Relaxed structures from a DFT study of these cases:
- an N vacancy with added 2 H near the interface of Si3N4 on the polar faces of GaN
- an N vacancy near the interface of Si3N4 on the polar faces of GaN

They can include metastable forms and reference structures, such as a clean host or a free molecule. Learned potentials proposed many of the starting structures, and made any amorphous part.

A periodic cell (Ga75H23N145Si50, net moment 1 μB), relaxed in r2SCAN:
293
Lattice="11.4786 0 0 -0.4415 11.4701 0 -0.2932 -0.2245 23.9293" pbc="T T T"
H 7.24 10.287 0.021
N 10.16 1.22 0.442
N 0.033 6.618 0.542
N 9.181 4.392 0.684
N 1.687 0.423 0.835
N 6.992 1.952 0.795
N 3.837 2.702 0.84
N 0.762 3.554 0.835
N 6.131 4.968 0.765
N 2.172 8.845 0.824
N 10.54 9.625 0.778
N 4.302 11.08 0.785
N 3.06 5.763 0.857
N 8.304 7.343 0.926
N 5.266 8.067 0.891
N 7.417 10.392 1.009
Ga 8.736 2.486 1.25
Ga 10.135 7.829 1.342
Ga 9.231 10.961 1.311
Ga 6.529 0.261 1.449
Ga 0.403 1.667 1.357
Ga 5.691 3.158 1.407
Ga 10.949 4.862 1.414
Ga 4.752 6.251 1.412
Ga 1.788 7.018 1.357
Ga 0.846 10.172 1.377
Ga 3.372 0.89 1.456
Ga 2.583 4.076 1.464
Ga 7.845 5.548 1.458
Ga 3.919 9.326 1.493
Ga 6.999 8.603 1.557
N 0.358 1.73 3.334
N 8.798 2.491 3.266
N 10.97 4.818 3.33
N 1.702 7.08 3.341
N 10.112 7.836 3.304
N 0.825 10.113 3.35
N 9.221 10.928 3.29
N 6.537 0.183 3.402
N 3.477 0.936 3.404
N 5.656 3.246 3.366
N 2.572 3.992 3.406
N 7.877 5.535 3.377
N 4.818 6.307 3.382
N 3.917 9.351 3.412
N 7.006 8.6 3.461
Ga 1.685 0.439 3.985
Ga 10.094 1.225 3.989
Ga 7.015 1.983 3.959
Ga 3.902 2.723 4.026
Ga 0.805 3.498 3.997
Ga 9.216 4.253 3.975
Ga 6.101 5.016 4.015
Ga 3.029 5.796 3.983
Ga -0.041 6.586 3.997
Ga 8.356 7.322 4.008
Ga 2.127 8.85 4.018
Ga 10.538 9.643 3.957
Ga 7.46 10.413 4.008
Ga 5.236 8.07 4.062
Ga 4.347 11.144 4.056
N 7.011 1.971 5.93
N 9.223 4.258 5.924
N 3.03 5.795 5.948
N -0.046 6.561 5.936
N 8.356 7.327 5.949
N 10.542 9.652 5.909
N 1.692 0.45 5.956
N 10.096 1.212 5.954
N 3.902 2.731 5.975
N 0.811 3.5 5.953
N 6.112 5.017 5.955
N 5.241 8.082 5.999
N 2.14 8.864 5.967
N 7.461 10.394 5.964
N 4.348 11.145 5.999
Ga 7.885 5.53 6.54
Ga 10.136 7.873 6.543
Ga 6.566 0.191 6.6
Ga 3.45 0.953 6.618
Ga 0.383 1.722 6.623
Ga 8.765 2.48 6.585
Ga 5.674 3.227 6.588
Ga 2.579 4.014 6.599
Ga 10.983 4.781 6.588
Ga 4.79 6.287 6.606
Ga 1.719 7.075 6.593
Ga 7.021 8.602 6.587
Ga 3.905 9.356 6.617
Ga 0.819 10.143 6.614
Ga 9.225 10.898 6.606
N 8.757 2.485 8.54
N 5.661 3.212 8.537
N 10.986 4.794 8.546
N 7.869 5.529 8.476
N 1.728 7.082 8.536
N 10.176 7.918 8.458
N 6.556 0.17 8.562
N 3.451 0.954 8.571
N 0.389 1.724 8.597
N 2.573 4.012 8.559
N 4.792 6.277 8.556
N 7.033 8.586 8.551
N 3.912 9.339 8.557
N 0.838 10.15 8.585
N 9.224 10.898 8.569
Ga 9.198 4.291 9.124
Ga -0.05 6.613 9.138
Ga 8.417 7.305 9.054
Ga 10.086 1.219 9.194
Ga 6.989 1.959 9.187
Ga 3.888 2.737 9.213
Ga 0.825 3.515 9.242
Ga 6.115 4.992 9.158
Ga 3.013 5.793 9.203
Ga 5.254 8.064 9.166
Ga 2.146 8.854 9.223
Ga 7.457 10.372 9.192
Ga 4.322 11.128 9.176
Ga 1.712 0.443 9.283
Ga 10.568 9.675 9.266
H 8.99 7.732 10.595
N 10.046 1.256 11.133
N 9.148 4.372 11.054
N 6.025 4.889 11.107
N 2.978 5.802 11.149
N -0.08 6.675 11.065
H 7.455 6.995 11.146
N 5.229 8.051 11.104
N 4.269 11.089 11.114
N 6.976 1.939 11.158
N 3.844 2.735 11.167
N 0.79 3.548 11.239
N 2.141 8.84 11.184
N 7.432 10.371 11.156
N 1.718 0.452 11.267
N 10.615 9.828 11.316
Ga 10.925 4.907 11.644
Ga 6.471 0.132 11.716
Ga 8.752 2.565 11.695
Ga 7.717 5.515 11.743
Ga 4.768 6.243 11.711
Ga 0.335 1.724 11.849
Ga 5.607 3.149 11.782
Ga 1.661 7.061 11.821
Ga 10.126 8.024 11.769
Ga 6.996 8.581 11.787
Ga 3.922 9.281 11.762
Ga 3.48 0.957 11.865
Ga 2.574 4.052 11.923
Ga 9.128 11.003 11.867
Ga 0.956 10.138 12.017
H 0.194 1.524 13.386
N 6.093 -0.041 13.548
H 3.789 1.108 13.451
N 8.924 2.952 13.549
N 10.785 5.203 13.583
N 8.086 5.789 13.605
N 5.014 6.081 13.606
N 1.398 7.122 13.748
N 10.002 7.833 13.652
N 6.955 8.294 13.663
N 2.937 4.261 13.799
N 4.046 8.664 13.763
N 9.014 -0.013 13.935
N 5.556 3.103 13.865
H -0.022 4.533 13.989
N 1.568 9.815 13.969
H 6.532 3.344 14.076
Si 9.146 4.575 14.072
Si 8.395 7.432 14.147
H 4.259 9.6 14.143
Si 5.469 7.588 14.225
Si -0.217 6.828 14.276
H 0.429 2.654 14.446
Si 4.544 4.626 14.357
Si 2.375 8.331 14.495
H 9.316 10.964 14.481
Si 5.569 1.294 14.567
Si 6.949 11.152 14.623
Si 8.813 1.706 14.707
N 0.534 3.394 15.147
N 7.234 1.355 15.271
Si 2.161 3.889 15.268
Si 0.88 10.59 15.258
N 1.5 0.798 15.507
N 9.19 4.332 15.74
N 10.654 10.632 15.681
N 3.352 2.719 15.849
N 4.637 0.431 15.905
N 10.076 1.83 15.906
N 5.675 7.622 15.932
N 8.461 7.837 15.863
N 6.577 10.155 15.937
N -0.393 6.774 16.022
N 4.7 4.809 16.088
Si 10.596 3.453 16.168
N 2.788 8.029 16.185
Si -0.124 0.795 16.282
Si 3.003 1.157 16.282
H 9.034 5.119 16.356
N 1.944 5.236 16.401
Si 7.026 8.566 16.447
Si 9.798 7.569 16.905
Si 4.358 7.91 16.922
N 1.275 10.021 16.901
Si 5.259 10.845 16.926
Si 4.526 3.317 16.981
H 6.408 2.034 17.061
Si 3.439 5.371 17.206
Si 0.493 5.734 17.159
Si -0.379 10.187 17.302
N 4.235 9.562 17.544
N 11.058 4.192 17.613
Si 2.495 9.157 17.61
N 5.683 2.336 17.719
H 6.802 6.029 17.843
N 2.582 1.33 17.932
N 10.296 8.901 17.946
N -0.162 0.305 18.005
N 9.39 6.418 18.094
N 4.05 6.674 18.111
N 6.847 0.101 18.177
N 3.488 3.979 18.2
N 7.08 8.747 18.159
H 2.039 0.588 18.346
N 0.598 6.728 18.594
H 8.729 2.121 18.661
Si 7.919 5.974 18.799
Si 2.663 2.709 18.939
Si 7.365 10.34 18.885
N 9.63 2.188 19.128
Si 10.051 3.867 19.054
Si 5.907 1.254 19.154
N 8.345 4.407 19.337
N 2.096 8.832 19.343
Si 10.351 0.668 19.424
Si 10.559 6.492 19.378
N 8.971 10.653 19.51
Si 6.495 8.105 19.726
Si 10.104 9.278 19.651
Si 4.268 6.255 19.833
Si 1.598 7.249 19.947
N 4.97 -0.084 19.956
N 1.287 3.007 19.965
N 3.803 2.281 20.126
N 10.92 4.956 20.078
N 5.421 4.882 20.171
N 2.557 5.839 20.279
N 7.492 6.841 20.254
N 9.894 7.752 20.323
N 4.887 7.903 20.279
N 6.633 9.735 20.323
N 6.392 2.455 20.37
Si 7.108 4.018 20.439
N 2.135 0.3 20.513
Si 1.117 4.634 20.615
N -0.036 9.872 20.606
Si 1.71 10.045 20.592
Si 3.769 0.721 20.801
Si 4.888 3.348 20.758
Si 4.774 9.718 20.809
N 10.982 0.919 21.138
Si 1.123 1.58 21.057
H -0.396 10.687 21.12
Si 8.689 7.355 21.476
H 0.158 8.216 21.526
N 0.699 7.351 21.566
N 3.131 9.859 21.683
Si 7.255 10.078 21.921
N 8.357 0.27 22.15
N 7.359 4.284 22.176
N 0.768 4.813 22.323
N 8.2 8.73 22.324
N 4.513 3.62 22.417
N 9.542 6.01 22.366
N 5.524 10.129 22.409
H 7.558 0.808 22.508
N 4.072 0.922 22.477
Si 9.798 1.244 22.502
N 1.671 2.285 22.538
N 10.117 3.018 22.521
H 5.492 6.104 22.565
Si -0.166 6.222 22.652
Si 8.965 4.38 22.838
Si 5.783 4.707 22.945
Si 3.424 2.389 23.049
Si 0.377 3.336 23.044
Si 4.047 10.811 22.965
H 1.942 8.621 23.731
H 10.175 9.385 23.686
H 7.954 7.272 23.844
H 5.011 7.899 23.801

A periodic cell (Ga75H23N145Si50, charge +3), relaxed in r2SCAN:
293
Lattice="11.4786 0 0 -0.4415 11.4701 0 -0.2932 -0.2245 23.9293" pbc="T T T"
H 7.252 10.283 0.038
N 10.158 1.229 0.451
N 0.031 6.628 0.553
N 9.182 4.403 0.696
N 6.993 1.963 0.812
N 3.838 2.712 0.847
N 0.76 3.565 0.845
N 6.13 4.978 0.774
N 2.168 8.855 0.84
N 10.539 9.633 0.795
N 4.301 11.091 0.793
N 1.686 0.431 0.853
N 3.056 5.774 0.881
N 8.304 7.352 0.944
N 5.267 8.077 0.908
N 7.419 10.398 1.027
Ga 8.739 2.497 1.25
Ga 9.233 10.97 1.319
Ga 6.529 0.269 1.448
Ga 0.403 1.677 1.359
Ga 5.69 3.169 1.41
Ga 10.95 4.873 1.423
Ga 4.753 6.261 1.416
Ga 1.783 7.029 1.366
Ga 10.135 7.838 1.353
Ga 0.842 10.18 1.387
Ga 3.373 0.9 1.459
Ga 2.582 4.082 1.467
Ga 7.844 5.556 1.466
Ga 3.917 9.336 1.496
Ga 6.999 8.61 1.571
N 0.358 1.738 3.344
N 8.799 2.5 3.279
N 10.107 7.843 3.327
N 9.223 10.933 3.31
N 6.536 0.19 3.411
N 3.477 0.943 3.415
N 5.656 3.255 3.379
N 2.572 3.996 3.416
N 10.97 4.83 3.352
N 7.878 5.545 3.397
N 4.817 6.313 3.397
N 1.693 7.087 3.362
N 3.912 9.36 3.423
N 0.816 10.12 3.372
N 7.005 8.607 3.485
Ga 7.016 1.99 3.948
Ga 1.684 0.448 3.979
Ga 10.096 1.233 3.985
Ga 3.902 2.729 4.022
Ga 0.806 3.503 3.991
Ga 9.216 4.26 3.976
Ga 6.102 5.022 4.013
Ga 3.024 5.801 3.97
Ga -0.048 6.599 4.013
Ga 8.355 7.33 4.014
Ga 2.123 8.859 4.016
Ga 10.534 9.644 3.971
Ga 7.46 10.426 4
Ga 5.228 8.079 4.053
Ga 4.347 11.154 4.052
N 7.015 1.978 5.937
N 9.223 4.267 5.947
N 1.693 0.452 5.968
N 10.101 1.218 5.964
N 3.905 2.735 5.985
N 0.815 3.503 5.961
N 6.118 5.021 5.973
N 3.022 5.798 5.95
N -0.062 6.58 5.982
N 8.347 7.337 5.987
N 5.228 8.089 6.007
N 2.134 8.871 5.979
N 10.535 9.641 5.954
N 7.461 10.407 5.973
N 4.349 11.154 6.01
Ga 7.886 5.533 6.529
Ga 6.999 8.625 6.545
Ga 6.564 0.203 6.586
Ga 3.451 0.959 6.612
Ga 0.388 1.725 6.612
Ga 8.769 2.48 6.572
Ga 5.676 3.226 6.575
Ga 2.582 4.015 6.586
Ga 10.992 4.78 6.576
Ga 4.781 6.287 6.576
Ga 1.723 7.082 6.581
Ga 10.114 7.875 6.581
Ga 3.895 9.37 6.6
Ga 0.819 10.15 6.609
Ga 9.223 10.911 6.597
N 8.768 2.49 8.545
N 5.675 3.215 8.544
N 11.009 4.787 8.548
N 7.883 5.547 8.518
N 4.788 6.271 8.54
N 1.725 7.086 8.541
N 6.562 0.178 8.57
N 3.458 0.955 8.588
N 0.401 1.719 8.606
N 2.588 4.009 8.563
N 10.102 7.899 8.603
N 6.995 8.618 8.55
N 3.897 9.352 8.558
N 0.825 10.145 8.604
N 9.224 10.908 8.576
Ga 8.327 7.337 8.97
Ga 9.234 4.279 9.092
Ga 6.109 4.99 9.119
Ga -0.034 6.589 9.114
Ga 5.208 8.059 9.105
Ga 10.101 1.226 9.186
Ga 7.003 1.962 9.176
Ga 3.904 2.74 9.203
Ga 0.85 3.501 9.227
Ga 3.014 5.787 9.182
Ga 2.14 8.857 9.213
Ga 7.463 10.404 9.173
Ga 4.333 11.134 9.164
Ga 1.721 0.442 9.277
Ga 10.558 9.7 9.266
N 9.212 4.391 11.039
N 10.069 1.254 11.138
N 6.173 4.971 11.09
N 3.021 5.79 11.149
N -0.042 6.64 11.052
N 5.271 8.002 11.064
N 4.31 11.076 11.12
N 7.016 1.922 11.158
N 3.919 2.758 11.178
N 0.838 3.528 11.242
N 2.171 8.829 11.186
N 7.476 10.296 11.17
N 1.75 0.441 11.292
N 10.58 9.781 11.325
Ga 7.897 5.715 11.501
Ga 7.088 8.422 11.489
Ga 10.989 4.864 11.633
Ga 6.513 0.103 11.727
Ga 8.772 2.576 11.674
Ga 4.813 6.211 11.681
Ga 3.965 9.268 11.728
Ga 3.536 0.966 11.832
Ga 5.698 3.189 11.771
Ga 1.724 7.049 11.819
Ga 10.309 7.977 11.771
Ga 0.361 1.715 11.864
Ga 2.613 4.039 11.927
Ga 9.134 11.023 11.889
Ga 1.001 10.134 12.036
H 0.19 1.527 13.396
H 3.943 1.151 13.469
N 8.916 2.981 13.526
N 6.976 8.23 13.533
N 6.135 -0.063 13.558
N 10.763 5.225 13.563
N 8.063 5.827 13.602
N 5.144 6.025 13.596
N 10.006 7.802 13.608
N 1.398 7.128 13.735
N 4.05 8.639 13.736
N 5.571 3.121 13.838
N 2.947 4.304 13.796
H 7.077 5.614 13.834
H 6.927 9.216 13.784
N 9.021 0.022 13.954
H -0.065 4.53 14.01
N 1.568 9.819 13.969
H 6.54 3.303 14.114
Si 9.184 4.559 14.067
H 4.27 9.571 14.129
Si 8.468 7.487 14.205
Si 5.395 7.552 14.238
Si -0.189 6.816 14.296
H 0.434 2.669 14.447
Si 4.551 4.589 14.368
Si 5.474 1.281 14.512
Si 2.362 8.34 14.507
H 9.334 11.023 14.517
Si 8.813 1.759 14.719
Si 6.963 11.278 14.688
N 0.524 3.443 15.113
N 7.215 1.438 15.263
Si 2.161 3.915 15.269
Si 0.881 10.611 15.261
N 1.494 0.82 15.493
N 9.189 4.361 15.727
N 10.655 10.644 15.678
N 3.358 2.733 15.824
N 4.618 0.424 15.887
N 10.084 1.86 15.896
N 5.693 7.659 15.905
N 8.471 7.902 15.859
N 6.59 10.169 15.906
N -0.398 6.795 16.015
N 4.714 4.818 16.081
Si 10.605 3.474 16.178
N 2.8 8.039 16.169
Si -0.128 0.809 16.29
Si 2.993 1.176 16.282
H 9.036 5.133 16.367
N 1.948 5.262 16.393
Si 7.027 8.605 16.49
Si 9.817 7.6 16.934
Si 4.362 7.922 16.928
N 1.282 10.031 16.89
Si 5.247 10.864 16.933
Si 4.527 3.323 16.985
H 6.409 2.046 17.06
Si 3.445 5.383 17.211
Si 0.501 5.748 17.175
Si -0.37 10.209 17.312
N 4.239 9.567 17.531
N 11.061 4.218 17.609
Si 2.495 9.172 17.625
N 5.673 2.332 17.71
H 6.808 6.045 17.84
N 2.572 1.355 17.922
N 10.299 8.925 17.95
N -0.16 0.326 18
N 9.385 6.434 18.084
N 4.069 6.685 18.101
N 6.834 0.106 18.164
N 3.482 3.988 18.186
N 7.08 8.762 18.172
H 2.052 0.606 18.354
N 0.595 6.755 18.587
H 8.69 2.149 18.76
Si 7.916 5.987 18.809
Si 2.666 2.722 18.948
Si 7.361 10.365 18.902
N 9.64 2.206 19.114
Si 10.052 3.882 19.068
Si 5.887 1.268 19.161
N 8.352 4.424 19.339
N 2.096 8.85 19.34
Si 10.354 0.688 19.435
Si 10.56 6.508 19.386
N 8.971 10.675 19.503
Si 10.1 9.299 19.668
Si 4.276 6.265 19.844
Si 6.495 8.119 19.753
N 4.967 -0.083 19.952
N 1.298 3.023 19.972
Si 1.599 7.266 19.956
N 3.832 2.28 20.102
N 10.93 4.973 20.074
N 5.422 4.892 20.164
N 2.559 5.855 20.265
N 7.493 6.853 20.259
N 9.886 7.767 20.319
N 4.883 7.917 20.278
N 6.634 9.751 20.331
N 6.405 2.465 20.364
Si 7.115 4.03 20.448
N 2.135 0.318 20.505
Si 1.125 4.647 20.626
N -0.037 9.89 20.607
Si 1.71 10.065 20.599
Si 3.77 0.727 20.805
Si 4.896 3.357 20.762
Si 4.769 9.731 20.821
N 10.983 0.932 21.14
Si 1.124 1.593 21.066
H -0.395 10.705 21.125
Si 8.691 7.367 21.489
H 0.158 8.229 21.527
N 0.696 7.363 21.561
N 3.127 9.874 21.685
Si 7.253 10.095 21.936
N 8.356 0.285 22.152
N 7.36 4.297 22.181
N 0.772 4.827 22.33
N 8.2 8.745 22.33
N 4.512 3.63 22.416
N 9.546 6.023 22.37
N 5.52 10.14 22.415
H 7.553 0.83 22.491
N 4.073 0.935 22.477
Si 9.796 1.256 22.512
N 1.672 2.296 22.545
N 10.118 3.03 22.527
H 5.488 6.116 22.57
Si -0.165 6.234 22.661
Si 8.966 4.391 22.847
Si 5.782 4.719 22.952
Si 4.044 10.825 22.973
Si 3.425 2.401 23.056
Si 0.377 3.349 23.052
H 1.934 8.631 23.747
H 10.175 9.392 23.702
H 5.016 7.909 23.818
H 7.953 7.28 23.862

A periodic cell (Ga75H23N145Si50, charge +3), relaxed in r2SCAN:
293
Lattice="11.4786 0 0 -0.4415 11.4701 0 -0.2932 -0.2245 23.9293" pbc="T T T"
H 7.252 10.286 0.037
N 10.16 1.228 0.449
N 0.033 6.628 0.552
N 9.184 4.402 0.695
N 6.994 1.963 0.811
N 3.839 2.712 0.847
N 0.761 3.564 0.844
N 6.131 4.979 0.772
N 2.17 8.855 0.84
N 10.541 9.632 0.794
N 4.302 11.091 0.792
N 1.688 0.43 0.853
N 3.059 5.775 0.879
N 8.307 7.352 0.943
N 5.269 8.078 0.908
N 7.42 10.399 1.026
Ga 8.74 2.496 1.249
Ga 9.235 10.969 1.318
Ga 6.531 0.269 1.448
Ga 0.404 1.676 1.358
Ga 5.691 3.169 1.409
Ga 10.951 4.873 1.423
Ga 4.755 6.261 1.416
Ga 1.786 7.029 1.366
Ga 10.137 7.837 1.352
Ga 0.844 10.18 1.386
Ga 3.375 0.9 1.459
Ga 2.583 4.082 1.466
Ga 7.846 5.557 1.465
Ga 3.92 9.336 1.497
Ga 7.001 8.611 1.571
N 0.361 1.739 3.343
N 8.802 2.502 3.278
N 10.11 7.844 3.326
N 9.226 10.934 3.309
N 6.538 0.193 3.411
N 3.479 0.946 3.414
N 5.659 3.259 3.378
N 2.575 4 3.414
N 10.973 4.831 3.351
N 7.88 5.547 3.396
N 4.821 6.315 3.397
N 1.697 7.089 3.362
N 3.915 9.362 3.423
N 0.82 10.121 3.371
N 7.009 8.609 3.484
Ga 7.018 1.993 3.947
Ga 1.687 0.449 3.977
Ga 10.098 1.235 3.983
Ga 3.905 2.732 4.021
Ga 0.81 3.505 3.989
Ga 9.218 4.262 3.974
Ga 6.105 5.026 4.014
Ga 3.029 5.803 3.971
Ga -0.044 6.6 4.011
Ga 8.358 7.332 4.013
Ga 2.127 8.861 4.017
Ga 10.537 9.646 3.969
Ga 7.462 10.428 4
Ga 5.231 8.081 4.055
Ga 4.348 11.156 4.051
N 7.016 1.984 5.935
N 9.226 4.271 5.946
N 1.696 0.455 5.966
N 10.103 1.221 5.961
N 3.91 2.74 5.984
N 0.821 3.506 5.958
N 6.123 5.029 5.975
N 3.03 5.802 5.952
N -0.057 6.582 5.98
N 8.352 7.341 5.987
N 5.234 8.094 6.007
N 2.138 8.874 5.98
N 10.538 9.644 5.952
N 7.462 10.411 5.973
N 4.35 11.158 6.008
Ga 7.892 5.539 6.532
Ga 7.005 8.629 6.55
Ga 6.564 0.209 6.583
Ga 3.453 0.965 6.609
Ga 0.391 1.728 6.609
Ga 8.771 2.483 6.568
Ga 5.679 3.234 6.576
Ga 2.588 4.021 6.586
Ga 10.997 4.781 6.572
Ga 4.788 6.296 6.584
Ga 1.729 7.084 6.581
Ga 10.121 7.878 6.576
Ga 3.9 9.373 6.601
Ga 0.822 10.153 6.607
Ga 9.226 10.914 6.594
N 8.769 2.491 8.539
N 5.68 3.231 8.546
N 11.016 4.784 8.543
N 7.895 5.555 8.524
N 4.799 6.286 8.549
N 1.732 7.087 8.543
N 6.559 0.188 8.564
N 3.457 0.966 8.582
N 0.403 1.724 8.601
N 2.595 4.019 8.563
N 10.116 7.902 8.599
N 7.008 8.621 8.554
N 3.903 9.354 8.558
N 0.827 10.148 8.603
N 9.224 10.912 8.574
Ga 8.34 7.346 8.978
Ga 9.241 4.276 9.088
Ga 6.119 5.005 9.127
Ga -0.024 6.582 9.109
Ga 5.227 8.075 9.121
Ga 10.104 1.231 9.179
Ga 7.002 1.972 9.17
Ga 3.91 2.748 9.205
Ga 0.86 3.502 9.223
Ga 3.027 5.795 9.189
Ga 2.144 8.86 9.208
Ga 7.458 10.411 9.166
Ga 4.328 11.143 9.159
Ga 1.723 0.446 9.274
Ga 10.559 9.706 9.261
N 9.229 4.368 11.035
N 10.074 1.258 11.131
N 6.202 5.01 11.098
N -0.056 6.63 11.055
N 5.271 8.033 11.077
N 4.289 11.091 11.107
N 7.01 1.951 11.152
N 3.926 2.77 11.176
N 0.854 3.524 11.243
N 3.03 5.807 11.154
N 2.158 8.829 11.18
N 7.457 10.367 11.152
N 1.733 0.429 11.28
N 10.538 9.734 11.343
Ga 7.951 5.727 11.491
Ga 11 4.847 11.62
Ga 10.106 7.888 11.609
Ga 6.48 0.152 11.715
Ga 8.773 2.572 11.672
Ga 4.825 6.237 11.704
Ga 6.968 8.615 11.699
Ga 3.94 9.29 11.738
Ga 3.515 0.974 11.85
Ga 5.7 3.217 11.776
Ga 1.704 7.056 11.809
Ga 0.365 1.712 11.86
Ga 2.627 4.051 11.928
Ga 9.126 11.035 11.872
Ga 0.968 10.114 12.014
H 0.19 1.519 13.392
N 6.092 -0.054 13.538
H 3.854 1.142 13.454
N 8.919 2.964 13.53
N 10.749 5.239 13.561
N 8.101 5.825 13.596
N 5.152 6.052 13.61
N 10.005 7.843 13.625
N 6.977 8.267 13.57
N 1.41 7.117 13.737
N 4.051 8.656 13.735
N 5.571 3.127 13.85
N 2.953 4.318 13.799
H 7.094 5.643 13.779
N 9.015 -0.003 13.926
H 10.229 8.799 13.93
H -0.072 4.538 14.017
N 1.542 9.791 13.961
H 6.542 3.314 14.119
Si 9.179 4.54 14.076
H 4.269 9.593 14.118
Si 8.359 7.502 14.212
Si 5.461 7.611 14.216
Si -0.139 6.759 14.318
H 0.431 2.673 14.428
Si 4.556 4.62 14.372
Si 5.521 1.287 14.54
Si 2.384 8.336 14.506
H 9.32 11.008 14.499
Si 6.942 11.188 14.627
Si 8.806 1.718 14.704
N 0.518 3.45 15.09
N 7.221 1.382 15.239
Si 2.162 3.914 15.263
Si 0.901 10.602 15.262
N 1.492 0.811 15.492
N 9.189 4.344 15.734
N 10.664 10.609 15.66
N 3.347 2.734 15.827
N 4.623 0.434 15.89
N 10.086 1.837 15.876
N 5.702 7.651 15.908
N 8.481 7.91 15.861
N 6.579 10.176 15.924
N -0.397 6.782 16.018
N 4.71 4.82 16.088
Si 10.605 3.453 16.172
N 2.804 8.033 16.169
Si -0.132 0.785 16.276
Si 2.994 1.175 16.281
H 9.044 5.118 16.373
N 1.944 5.257 16.391
Si 7.021 8.614 16.482
Si 9.811 7.586 16.941
Si 4.372 7.917 16.92
N 1.291 10.024 16.89
Si 5.255 10.868 16.936
Si 4.522 3.324 16.984
H 6.412 2.05 17.07
Si 3.442 5.383 17.212
Si 0.502 5.729 17.186
Si -0.362 10.189 17.309
N 4.243 9.566 17.528
N 11.063 4.198 17.605
Si 2.507 9.165 17.626
N 5.671 2.337 17.713
H 6.808 6.036 17.838
N 2.569 1.35 17.92
N 10.304 8.911 17.95
N -0.167 0.307 17.984
N 9.386 6.418 18.085
N 4.064 6.687 18.102
N 6.837 0.113 18.174
N 3.476 3.987 18.187
N 7.084 8.762 18.17
H 2.063 0.595 18.359
N 0.594 6.742 18.589
H 8.691 2.134 18.748
Si 7.913 5.977 18.81
Si 2.665 2.718 18.947
Si 7.36 10.363 18.902
N 9.64 2.194 19.105
Si 10.05 3.87 19.067
Si 5.884 1.267 19.166
N 8.351 4.413 19.34
N 2.095 8.843 19.34
Si 10.354 0.676 19.429
Si 10.56 6.497 19.389
N 8.973 10.665 19.502
Si 6.496 8.116 19.747
Si 10.1 9.29 19.668
Si 4.276 6.263 19.843
N 4.965 -0.088 19.954
N 1.3 3.018 19.973
Si 1.6 7.26 19.957
N 3.834 2.275 20.098
N 10.929 4.961 20.072
N 5.422 4.888 20.163
N 2.56 5.85 20.267
N 7.493 6.848 20.256
N 9.885 7.759 20.318
N 4.885 7.913 20.277
N 6.634 9.747 20.331
N 6.403 2.461 20.37
N 2.135 0.313 20.504
Si 7.114 4.024 20.451
Si 1.126 4.641 20.627
N -0.037 9.883 20.605
Si 1.711 10.059 20.599
Si 3.769 0.723 20.805
Si 4.894 3.354 20.762
Si 4.77 9.726 20.821
N 10.982 0.927 21.135
Si 1.124 1.587 21.066
H -0.395 10.699 21.122
Si 8.689 7.361 21.488
H 0.157 8.224 21.525
N 0.695 7.358 21.559
N 3.127 9.869 21.686
Si 7.253 10.089 21.935
N 8.356 0.279 22.151
N 7.359 4.295 22.182
N 0.771 4.823 22.329
N 8.201 8.739 22.328
N 4.51 3.628 22.415
N 9.546 6.018 22.369
N 5.521 10.136 22.416
H 7.554 0.825 22.489
N 4.072 0.932 22.477
Si 9.796 1.252 22.509
N 1.671 2.292 22.545
N 10.117 3.026 22.525
H 5.486 6.114 22.568
Si -0.165 6.23 22.661
Si 8.966 4.387 22.846
Si 5.781 4.717 22.951
Si 4.045 10.822 22.973
Si 3.424 2.398 23.056
Si 0.377 3.344 23.051
H 1.938 8.631 23.747
H 10.179 9.392 23.701
H 5.019 7.91 23.817
H 7.955 7.282 23.861
